{"formula": "ordered Ga0.2Al0.8", "sg": "C2/m", "case": "(001) surface plane, 18.2 Å film", "xc": "PBEsol", "density of states within about 0.2 eV of the Fermi energy [states/eV per atom]": 0.409}
{"formula": "TiTaC2", "sg": "R-3m", "xc": "SevenNet-l3i5 (machine-learned potential)", "mean atomic volume [Å3/atom]": 10.7}
{"formula": "La4Sb3", "sg": "I-43d", "case": "neutral Sb-site vacancy, 28-atom cell, La-rich", "xc": "LAK", "remark": "doubtful: it includes the strain energy of another functional's geometry", "E_form [eV]": 0.63}
{"formula": "PtSSe", "sg": "P3m1", "case": "Sn incorporated on the Pt sublattice, 1 in 9", "xc": "r2SCAN+rVV10", "density of states within about 0.4 eV of the Fermi energy [states/eV per atom]": 0.098}
{"formula": "delta-WN", "sg": "P-6m2", "case": "(11-20) surface, 8.5 Å film", "xc": "PBEsol", "work function [eV]": 4.56, "measured": "WN (phase not stated): work function = 5 eV"}
{"formula": "Zr2VSe6", "case": "2D slab", "xc": "LDA", "net magnetic moment μ [Bohr magnetons per atom]": 0.13}
{"formula": "NiCu6", "case": "thin film exposing the (001) face, about 8 Å thick ({311} on the underlying cubic axes)", "xc": "optB86b-vdW", "density of states within about 0.2 eV of the Fermi energy [states/eV per atom]": 0.425}
{"formula": "Na3LiTa4O12", "sg": "R32", "xc": "r²SCAN", "density ρ [g/cm^3]": 7.123, "average nearest-neighbor distance [Å]": 2.041, "cell parameter a [Å]": 5.426, "lattice parameter c [Å]": 27.20, "average distance between Li and its 3 nearest neighbours [Å]": 2.154, "average distance between Na and its 3 nearest neighbours [Å]": 2.318}
{"formula": "zinc-blende gallium phosphide", "sg": "F-43m", "case": "neutral Ga-site vacancy, 32-atom cell", "xc": "r²SCAN", "remark": "doubtful: the moment doesn't fit the electron count, so bands are partly filled on this k-mesh", "net spin magnetic moment per cell [μ_B]": 1.889, "highest spin moment of any atom [μ_B]": 0.159}
{"formula": "Li2Mg", "sg": "Cmcm", "xc": "PBEsol", "density of states within about 0.4 eV of the Fermi energy [states/eV per atom]": 0.486}
{"formula": "MgZn2O3", "sg": "P3m1", "case": "under +0.75% of biaxial strain in the (0001) plane ({111} on the underlying cubic axes)", "xc": "PBE", "cell parameter a [Å]": 3.295, "lattice parameter c [Å]": 7.934}
{"formula": "TiWO5", "sg": "Pmn2_1", "xc": "PBEsol", "E_form [eV atom⁻¹]": -2.51}
{"formula": "Sn2ZrPtS4Se4", "case": "2D slab", "xc": "r²SCAN", "remark": "doubtful: the cell and its end members may not have kept one structure", "ΔE_mix vs. isostructural 2D SnPtS2Se2 and 2D SnZrS2Se2 [meV/atom]": 34.53}
{"formula": "CuAu-I-type GaAs0.5Sb0.5", "case": "neutral Ga-on-Sb antisite defect, under +2.4% of biaxial strain in the (001) plane, 32-atom cell, from the pure elements", "xc": "PET-OMat-S (machine-learned potential)", "E_form [eV]": 1.13}
{"formula": "aluminum antimonide", "sg": "F-43m", "case": "(110) surface plane, 6.6 Å film", "xc": "LDA", "surface formation energy [J/m2]": 0.76}
{"formula": "TaNbV2P4", "sg": "Cm", "xc": "PBEsol", "density of states within about 0.4 eV of the Fermi energy [states/eV per atom]": 0.324, "ΔE_mix vs. Cm TaNb3P4 and Cm TaV3P4 [meV/atom]": 23.09}
{"formula": "Ni2Cu3", "sg": "C2/m", "case": "(001) surface plane, 12.1 Å film", "xc": "r²SCAN", "remark": "doubtful: it includes the strain energy of another functional's geometry", "surface formation energy [J/m2]": 2.52}
{"formula": "ordered AlAs0.75Sb0.25", "sg": "R3m", "xc": "PBE", "cell parameter a [Å]": 4.141, "lattice parameter c [Å]": 40.64}
{"formula": "calcium zirconate", "sg": "P3m1", "case": "neutral Zr-site vacancy, under +2% of biaxial strain in the (0001) plane (on the ordered crystal's own axes), 30-atom cell", "xc": "LDA", "net spin magnetic moment per cell [μ_B]": 2, "highest spin moment of any atom [μ_B]": 0.467}
{"formula": "Ta2MoCN2", "sg": "Amm2", "xc": "SevenNet-l3i5 (machine-learned potential)", "Voigt–Reuss–Hill shear modulus [GPa]": 73.51, "polycrystalline Young's modulus (Hill) [GPa]": 205.3, "Poisson's ratio from the Hill-averaged bulk and shear moduli": 0.397, "longitudinal wave velocity of the polycrystalline aggregate [km s⁻¹]": 5.984, "transverse elastic wave velocity in the polycrystal [km s⁻¹]": 2.477, "Debye temperature from elastic wave velocities [K]": 369.7}
{"formula": "2H-vanadium disulfide", "case": "2D slab, 1 layer", "xc": "PBE+D3(BJ)", "average nearest-neighbor distance [Å]": 2.356, "vertical height h between the lowest and highest atoms [Å]": 2.997, "cell parameter a [Å]": 3.148}
{"formula": "Ba3CaRu2O9", "sg": "P-3m1", "case": "neutral Ru-site vacancy, 30-atom cell, from the pure elements", "xc": "PBE", "remark": "doubtful: it includes the strain energy of another functional's geometry", "E_form [eV]": 7.42}
{"formula": "Be4CuAl", "sg": "Cm", "case": "neutral Be-site vacancy (12-fold site), under -4.5% of biaxial strain in the (110) plane, 36-atom cell, from the pure elements", "xc": "PBE", "E_form [eV]": 0.24}
{"formula": "L12 MnNi3", "sg": "Pm-3m", "case": "(111) surface, 4.1 Å film", "xc": "PBEsol", "remark": "doubtful: it includes the strain energy of another functional's geometry", "surface formation energy [J/m2]": 2.75}